Compound, Symmetry, System, Theory, Ar nearest-neighbour distance at the dislocation core [Å], "Löwdin Q(Ar), core site [e]", Separation between the most favourable binding site and the centre of the dislocation core [Å], Voronoi excess volume of its most favourable core site before segregation [%]
Al, "Fm-3m, No. 225", "argon replacing aluminum at the pure edge (1/2)⟨110⟩ dislocation, b = 1/2⟨110⟩, ξ ∥ ⟨112⟩, (111) glide plane, defect repeated periodically every 9.8 Å along the line", DFT-PBEsol, 2.89, 0.27, 1.6, 7.5